First-principles data

| Crystal | Symmetry | Case | Method | Remark | Result |
|---|---|---|---|---|---|
| Ti4Mo3Al9 | P4/mmm, tetragonal | neutral Ti vacancy (site 2 of 3), 32-atom cell | vdW-DF-cx | - | DOS near EF (about ±0.4 eV) 0.657 states/eV per atom |
| CsTe4 | P21/c, monoclinic | - | HSE06 | - | theoretical largest gap near EF 1.038 eV; theoretical energy gap between occupied and unoccupied states 1.038 eV |
| CeCoC2 | Cc | (010) surface, 5.2 Å film | HSE06 | - | electron affinity (EA) 2.72 eV |
| BaIrGa2 | R-3m, rhombohedral | - | HSE12 | - | theoretical energy gap 0.00 eV |
| Ti3Ir | Fm-3m, cubic | neutral Ti vacancy (next to 8 Ti), 32-atom cell | r²SCAN+rVV10 | - | DOS near EF (about ±0.4 eV) 1.373 states/eV per atom |
| Co4Ni | - | film, in (110) orientation,, about 8 Å thick ({210} on the underlying cubic axes), with Fe for the outermost Co | PBEsol | - | mean NN distance 2.376 angstrom; thickness excluding van der Waals radii 6.794 angstrom; shortest interatomic distance between a substituted site and the remainder of the film 2.344 angstrom |
| B5SbAs4 | R3m, rhombohedral | - | PBEsol | - | average volume per atom 14.5 Å³ per atom |
| MgIn7 | Fm-3m, cubic | neutral In vacancy (next to 10 In and 2 Mg), 32-atom cell | PBEsol | doubtful | DOS near EF (about ±0.4 eV) 0.496 states/eV per atom |